Ti2Ga5Ge (space group P4/nmm) | r²SCAN | modulus of rigidity (G) 81 GPa | Young modulus 195 GPa
La2CoScO6 (space group P21/c) | r²SCAN | modulus of rigidity (G) 92 GPa | Young modulus 235 GPa
CeThO4 (space group R-3m) | r²SCAN | modulus of rigidity (G) 85 GPa | Young modulus 222 GPa
La2Ni2Cu (space group Cmcm) | r²SCAN | modulus of rigidity (G) 17 GPa | Young modulus 46 GPa
K4IrAgSn9 (space group Fmm2) | r2SCAN+rVV10 | modulus of rigidity (G) 5 GPa | Young modulus 14 GPa
LaAgAl3 (space group I4mm) | r²SCAN | modulus of rigidity (G) 46 GPa | Young modulus 117 GPa
La2Be31Si2 (space group P-6) | r²SCAN | modulus of rigidity (G) 91 GPa | Young modulus 210 GPa
Gd3AlO6 (space group Cmc21) | r²SCAN | modulus of rigidity (G) 65 GPa | Young modulus 170 GPa
Y2Se3 (space group R-3m) | r2SCAN+rVV10 | modulus of rigidity (G) 17 GPa | Young modulus 44 GPa
CeNi3 (space group Immm) | r²SCAN | modulus of rigidity (G) 32 GPa | Young modulus 89 GPa
Os2GeSi2 (space group Pbcn) | r²SCAN | modulus of rigidity (G) 132 GPa | Young modulus 332 GPa
ZrTiGeO6 (space group P321) | PBEsol | modulus of rigidity (G) 83 GPa | Young modulus 220 GPa